Calculated properties

## PtRhCoNb in #47
r2SCAN results
density of states at the Fermi energy: 0.31 per eV per atom

## IrNi2MgB in #123
r2SCAN results
density of states at the Fermi energy: 0.10 per eV per atom

## Au6Sr2Si3 in #189
r2SCAN results
density of states at the Fermi energy: 0.46 per eV per atom

## InPd2Ba in #194
r2SCAN results
density of states at the Fermi energy: 0.51 per eV per atom

## Ni2ScLa2 in #127
r2SCAN results
density of states at the Fermi energy: 1.02 per eV per atom

## Sn2Rh2La in #139
r2SCAN results
density of states at the Fermi energy: 0.61 per eV per atom

## CuPdHfSi2 in #119
r2SCAN results
density of states at the Fermi energy: 0.26 per eV per atom

## Ag5Ni2Y4 in #10
r2SCAN results
density of states at the Fermi energy: 0.69 per eV per atom